Calculated properties

At the PBEsol on HSE06 geometries level, a nitrogen–vacancy defect pair (N(P)–V(Ga)) in gallium phosphide (charge -2, spin 1/2, about C1 symmetry, nucleus: P with 4 Ga at 2.36 to 2.41 Å, 3.96 Å from the atom with the most spin) (remark: the isotropic part lacks core polarization; in a test radical the isotropic part was over 25% off the all-electron value) shows a ³¹P isotropic hyperfine interaction a_iso of 34.9 MHz and a b(³¹P) (A∥ = a + 2b) of 15.9 MHz. At the DD-PBE0 on HSE06 geometries level, a boron–phosphorus defect pair (B(C)–P(Si)) in 3C-silicon carbide in #216 (3C polytype, charge +1, spin 1/2, about Cs symmetry, nucleus: P with 3 C at 1.83 Å and 1 B at 1.86 Å, part of the defect, 1.86 Å from the atom with the most spin) (remark: probably depends on the cell's size; the isotropic part lacks core polarization) shows a ³¹P isotropic hyperfine interaction a_iso of -39.8 MHz and a b(³¹P) (A∥ = a + 2b) of -1.25 MHz.